ordered Cd0.4Hg0.4Zn0.2Se (space group Cm, monoclinic) by SG4 → minimum optical phonon frequency ω_min at the Γ point (imaginary modes negative) 21.74 1/cm
Ti3InB4 (space group Pmmm) by HSE06 → minimum optical phonon frequency ω_min at the Γ point (imaginary modes negative) 138.7 1/cm